* Ba2 Ga3 In1 O8 in R$\bar{3}$m, rhombohedral: PBEsol+D3 (remark: doubtful: it includes the strain energy of another functional's geometry) formation energy from the elements -2.18 eV atom⁻¹
* Ag1 F4 Pd1 in C2/m, monoclinic: HSE (remark: doubtful: it includes the strain energy of another functional's geometry) formation energy from the elements -1.23 eV atom⁻¹
* Al3 Ga3 Ti8 in C2/m, monoclinic: HSE formation energy from the elements -0.44 eV atom⁻¹
* Ru2Rh3Pt4 in C2/m: BEEF-vdW (remark: doubtful: it includes the strain energy of another functional's geometry) formation energy from the elements 0.00 eV atom⁻¹
* alpha-CuAlBr$_4$ in P$\bar{4}$2c, tetragonal: GAM (remark: doubtful: it includes the strain energy of another functional's geometry) formation energy from the elements -0.77 eV atom⁻¹
* Ag7 Cu2 in C2/m, monoclinic: r2SCAN+SOC formation energy from the elements 0.05 eV atom⁻¹
* alpha-Si$_3$N$_4$: SOGGA formation energy from the elements -1.26 eV atom⁻¹ [expt.: formation enthalpy = -850.9 kJ/mol (α)]
* Ba2Au6ZnGa in R-3m: N12 (remark: doubtful: it includes the strain energy of another functional's geometry) formation energy from the elements -0.39 eV atom⁻¹